First-principles data

Crystal & Symmetry & Case & Theory & Remark & Result \\
\hline
TaSi2 (tantalum disilicide) & - & thin (0001)-oriented layer, thickness: approx. 11 Å & r²SCAN+SOC & - & density of states within about 0.2 eV of the Fermi level 0.666 states/eV per atom \\
Li2TaNbS6 & R3 & - & PBE & - & volume 19 Å³/atom \\
Ge4SSe3 & - & neutral missing Ge atom (next to 2 S and 3 Se) in a sheet, 32-atom host supercell, chemical potentials taken from the elemental phases & PBEsol & doubtful & defect formation energy 1.1 eV \\
HfZrTi2Nb2N6 & C2 & - & LDA & - & density of states within about 0.4 eV of the Fermi level 0.392 states/eV per atom \\
D019 Fe3Ga & P6_3/mmc & (0001) surface plane, slab thickness = 8.2 Å & PW91 & - & density of states within about 0.2 eV of the Fermi level 0.830 states/eV per atom; spin polarisation near the Fermi level -36.68 %; largest spin moment on one atom 2.455 μB \\
BiSb3STe5 & R3m & As on the Te site (site 1 of 5), substituted fraction x = 1/20 & PBE+D3(BJ) & - & lattice constant a 4.205 Å; mean distance from the doped site to its 3 nearest neighbours 2.781 Å; change in volume per atom -1.435 % \\
Fe3Co2Ni & Cmmm & (100) surface plane, slab thickness = 5.7 Å & PBE & - & net moment 2.1 μB/atom \\
CoSi2 (cobalt disilicide) & I4/mmm & Al on the Si site, -0.8% biaxial strain in the (001) plane, 1/16 doping & PBE & - & density of states within about 0.4 eV of the Fermi level 0.395 states/eV per atom \\
CdZnTe2 & P3m1 & (11-20) surface plane, slab thickness = 6.6 Å & r2SCAN & - & calculated band gap 2.3 eV \\
Ba3P & P-31m & K on the Ba site, substituted fraction x = 1/18 & PBEsol & - & density of states within about 0.4 eV of the Fermi level 1.239 states/eV per atom \\
Zr2TiSi3O12 & P2 & - & rigid-ion Morse (force field) & - & volume 16 Å³/atom \\
C49 titanium disilicide & Cmcm & (001) surface plane, slab thickness = 5.4 Å & PBEsol & doubtful: it includes the strain energy of another functional's geometry & surface energy 2.0 J/m2 \\